First-principles data

We ran DFT-r2SCAN on an In atom (bonded to 6 O; 2.70 Å from the defect) at an O vacancy holding two H (charge +2; as one H on metal and a hydroxyl; the missing O was bonded to 4 Zn; nearest metals Zn at 1.9 Å, Zn at 1.9 Å, Zn at 2.0 Å, Zn at 2.0 Å and Ga at 3.6 Å) in amorphous multicomponent oxide with In, Ga and Zn cations in a mole ratio of 5:1:6 (remark: such values missed their lab check, which had only other elements; a learned potential made the glass) and found that its quadrupole coupling C_Q of ¹¹⁵In is 160 MHz and its field-gradient asymmetry η is 0.59. We ran DD-r2SCAN on a defect pair of a substitutional fluorine impurity at the oxygen site and a substitutional nitrogen impurity at the oxygen site in zircon-type hafnium silicate (lowest-energy configuration for each charge state) (remark: the supercell may bias an open shell's anisotropy; not checked against measurements) and found that its lowest principal value of the elastic dipole (positive if it expands the crystal) (charge +1, Fermi level at the valence band top) is -0.4 eV, its middle principal value of the elastic dipole (positive if it expands the crystal) (charge +1, Fermi level at the valence band top) is 6.1 eV and its highest principal value of the elastic dipole (positive if it expands the crystal) (charge +1, Fermi level at the valence band top) is 11.7 eV.